La2Sc4P2S (Cm)
functional: r2SCAN meta-GGA
average P-site bond length (8 nearest neighbors): 2.868 angstrom